Simulation summary

[r²SCAN+rVV10] α-Ga₂O₃ [No. 167], Br-on-O substitution, 1 in every 24 substituted: calculated largest energy gap near the Fermi level = 2.852 eV, calculated energy of the lowest unoccupied state relative to the highest occupied state = 0.000 eV [experimental value: undoped Ga2O3 (α, corundum, R-3c): band gap 5.1 eV]
[HISS] Mg4Pt2GaGe, (11-20) film, about 11 Å thick (on the ordered crystal's own axes), with Ag for the outermost Mg: calculated energy gap = 0.0 eV
[r2SCAN] InGaAlAs₃ [No. 156]: ΔEf = -0.5 eV per atom
[WC] MgTl₂SiTe₄(100) surface [No. 121], 16.7 Å thick film: E_vac − E_CBM = 4.7 eV
[LAK] Sn₂GeSi₉ [No. 156], neutral Si vacancy (site 3 of 9), 48-atom supercell, referenced to the pure elements (remark: doubtful: it includes the strain energy of another functional's geometry): energy of formation = 2.3 eV
[r2SCAN] In6AlSb7 [I-4m2], Ge substituting for In (site 1 of 3), 1 in 12: substitution energy E_sub = 1.3 eV
[HSE06] IrSn2, (311) film, about 8 Å thick: calculated energy gap = 0.0 eV
[r²SCAN+D3(BJ)-ATM] Ca₂LaTaO₆ [No. 7], Ag-on-Ca substitution (4-fold site), 1 in every 8 substituted: cell spin magnetic moment = 1 μB, highest spin magnetic moment among all atomic sites = 0.387 μB
[HLE17] Mg₄ZnS₄Se [No. 8]: average electron effective mass = 0.28 mₑ
[r²SCAN+SOC] RuIr₂Si₂ [No. 164]: mean density of states in a window of roughly ±0.2 eV centred on EF = 0.530 states/eV per atom
[LDA] Ag₄Zn₅(100) surface [No. 139], 16.5 Å thick film: E_vac − EF = 4.0 eV
[HSE06] HfTa₅W₆(001) surface [No. 71], 13.7 Å thick film: mean density of states in a window of roughly ±0.2 eV centred on EF = 0.765 states/eV per atom